Calculated properties

Zr₅Ag intermetallic (space group No. 123), (101)-oriented surface, 6.1 Å film / HSE / work function 3.41 eV
Sc5Al3 (space group I4/mmm), (100) surface, 6.5 Å film / r²SCAN / work function 3.36 eV
AuCuIn (space group I4/mmm), (001) surface, 13.6 Å film / r²SCAN+SOC / work function 4.32 eV
Ti2In5, (100) film, about 10 Å thick, with Zn for the outermost In / HSE12s (remark: doubtful) / work function 3.77 eV
Mn₄RhCo₃ intermetallic (space group No. 139), (100)-oriented surface, 6.1 Å film / AM05 / work function 4.60 eV
Mn₂Ga₂Si (manganese gallium silicide) (space group No. 164), (10-10)-oriented surface, 10.4 Å film / r²SCAN+rVV10 / work function 4.43 eV
BaSn3, (0001) film, about 8 Å thick, with Ga for the outermost Sn / GGA-PBEsol / work function 2.53 eV
cubic titanium trialuminide, (111)-oriented surface, 9.1 Å film / BLYP / work function 3.95 eV
BaMgPdAl (space group R3m), (11-20) surface, 8.9 Å film / HSE / work function 2.89 eV
TaNi intermetallic (space group No. 129), (001)-oriented surface, 17.3 Å film / r²SCAN+rVV10 / work function 4.70 eV
WMoCr intermetallic (space group No. 156), (11-20)-oriented surface, 6.5 Å film / GGA-PBEsol / work function 4.89 eV
VPd₅Au₂ intermetallic (space group No. 139), (100)-oriented surface, 7.9 Å film / HSE (remark: doubtful) / work function 4.99 eV
IrIn₃ intermetallic (space group No. 62), (010)-oriented surface, 8.3 Å film / HSE (remark: doubtful) / work function 3.74 eV
Pt2AuTe3 (space group P-3m1), (0001) surface, 5.1 Å film / r²SCAN / work function 5.11 eV
Y6Ga2Al (space group P-62m), (10-10) surface, 6.7 Å film / GGA-PBEsol / work function 3.05 eV
Cu₃Sn intermetallic (space group No. 139), (100)-oriented surface, 3.8 Å film / r²SCAN / work function 4.36 eV